We ran r2SCAN+D3(BJ) on Se5 Ta1 (#63) (+1% biaxial strain in the (100) plane) and found that its volume per atom is 25.1 Å³ per atom.
When Cu3Ag3Sn2In2 (Pm) is calculated with PET-OMat-S (machine-learned potential), the lowest optical-branch frequency at the BZ center (negative for an imaginary mode) is 32.14 cm-1.
When TiMn2Fe5 (I4/mmm) is calculated with DFT (r2SCAN) (remark: doubtful), the ΔHf is 0.07 eV per atom.
When Ag1 Ga1 Ni1 Sc1 (#216) is calculated with DFT (r2SCAN), the volume per atom is 15.5 Å³ per atom.
We ran DFT-PBEsol on Al1 Ru5 Ta4 (#123) and found that its volume per atom is 15.1 Å³ per atom.
We ran DFT-PBEsol on Fe1 P4 Ru1 (#10) (-1% biaxial strain in the (001) plane) (remark: doubtful: the gap is so narrow that the bands may be inverted) and found that its harmonic average of the effective mass of holes over crystal directions is 0.364 m_e.
When Fe4 Pd1 Pt3 (#99) is calculated with PET-OMat-S (machine-learned potential) (remark: without LO-TO splitting), the highest Γ-point phonon frequency is 253 cm-1.
When Co1 Cu1 Nb4 W2 (#166) is calculated with DFT-PBEsol, the theoretical Eg is 0.00 eV.